| compound | case | method | remark | result |
|---|---|---|---|---|
| HfO₂(1̄11) in the monoclinic phase, hydroxylated, with 2.3 atop and 2.3 bridge-site OH per nm² and 3.1 OH per nm² exchanged for Cl | reaction OH(surface) + HCl(g) → Cl(surface) + H2O(g), 1.31 nm² surface cell | RPBE//r²SCAN+rVV10 | not checked against measurements | mean differential reaction energy over the range from zero to this coverage -0.26 eV; mean energy of reaction for raising the coverage from 1.5 per nm² to this value -0.18 eV |
| rearranged fluorinated β-Ga₂O₃(010) surface (terminal and bridging F) at an adsorbed HF coverage of 4.4 nm⁻² | reaction HF(g) → HF(surface, split or whole), 1.37 nm² surface cell | rev-vdW-DF2//r²SCAN+rVV10 | not checked against measurements; a rebuilt layer, which a real surface needn't reach | mean differential reaction energy over the range from zero to this coverage -0.96 eV; mean energy of reaction for raising the coverage from 2.9 per nm² to this value -0.95 eV |
| AlN(10-10), with one F on each top Al and one H on each top N, after replacing 4.3 N per nm² by 3 F each | reaction N(surface) + 3/2 F2(g) → 3 F(surface) + 1/2 N2(g), 0.93 nm² surface cell | HSE06//r²SCAN+rVV10 | not checked against measurements; a rebuilt layer, which a real surface needn't reach | mean differential reaction energy over the range from zero to this coverage -10.16 eV |
| Si(110), with one H on each top Si atom, after adsorbing 3.2 HCl per nm² | reaction HCl(g) → HCl(surface, split or whole), 1.25 nm² cell | HSE06//r²SCAN+rVV10 | r2SCAN+rVV10 missed its lab check on metals; a rebuilt layer, which a real surface needn't reach | mean differential reaction energy over the range from zero to this coverage -0.42 eV; mean energy of reaction for raising the coverage from 2.4 per nm² to this value -0.11 eV |
| siloxane-bridged α-quartz SiO₂(0001) with 0.7 HCl/nm² adsorbed on the bare surface | reaction HCl(g) → HCl(surface, split or whole), 1.44 nm² surface cell | rev-vdW-DF2//r²SCAN+rVV10 | not checked against measurements; a rebuilt layer, which a real surface needn't reach | mean differential reaction energy over the range from zero to this coverage -0.84 eV |
| hydroxyl-terminated cubic bixbyite In₂O₃(111) carrying 3.4 bridging OH groups per nm², after 1.1 OH groups per nm² were each replaced by one F | reaction OH(surface) + 1/2 F2(g) → F(surface) + 1/2 O2(g) + 1/2 H2(g), 1.78 nm² surface cell | RPBE//r²SCAN+rVV10 | not checked against measurements | mean differential reaction energy over the range from zero to this coverage -0.82 eV |
| O-covered Cu(111) at a coverage of 4.6 O atoms/nm², starting from the clean surface | reaction H2O(g) → O(surface) + H2(g), 0.66 nm² surface cell | RPBE//r²SCAN+rVV10 | r2SCAN+rVV10 missed its lab check | mean differential reaction energy over the range from zero to this coverage 1.18 eV |
| N-covered Al(110) at a coverage of 4.4 N atoms/nm², starting from the clean surface | reaction N(g) → N(surface), 0.90 nm² surface cell | rev-vdW-DF2//r²SCAN+rVV10 | r2SCAN+rVV10 missed its lab check; a rebuilt layer, which a real surface needn't reach | mean differential reaction energy over the range from zero to this coverage -6.78 eV |
| Cl adsorbed on clean Ge(100)-p(2×2) with tilted dimers, 4.7 atoms/nm² | reaction HCl(g) → Cl(surface) + 1/2 H2(g), 1.28 nm² surface cell | r²SCAN+rVV10 | this method missed its lab check on metals | mean differential reaction energy over the range from zero to this coverage -1.29 eV |
| NH₂/NH-terminated β-Si₃N₄(0001) (6.0/6.0 per nm²) after swapping 0.7 NH₂ per nm² for F | reaction NH2(surface) + HF(g) → F(surface) + NH3(g), 1.50 nm² surface cell | HSE06//r²SCAN+rVV10 | not checked against measurements | mean differential reaction energy over the range from zero to this coverage -1.06 eV |
| hydroxylated rutile SnO2(110), with 4.7 terminal OH and 4.7 bridging OH per nm², after replacing 0.8 OH per nm² by Cl | reaction OH(surface) + 1/2 Cl2(g) → Cl(surface) + 1/2 O2(g) + 1/2 H2(g), 1.29 nm² surface cell | HSE06//r²SCAN+rVV10 | not checked against measurements; sensitive to the slab's thickness | mean differential reaction energy over the range from zero to this coverage 1.25 eV |
| reorganized amorphous Al₂O₃ surface with fluorine after HF adsorption to a coverage of 1.8 nm⁻² | reaction HF(g) → HF(surface, split or whole), 1.11 nm² surface cell | HSE06//r²SCAN+rVV10 | not checked against measurements; a rebuilt layer, which a real surface needn't reach; one patch of a glass that a learned potential made | mean differential reaction energy over the range from zero to this coverage -1.35 eV; mean energy of reaction for raising the coverage from 0.9 per nm² to this value -1.14 eV |